DFT results

trigonal Rb2GdInO4 [P-3m1]; DFT-HSE06; calculated electronic band gap 3.50 eV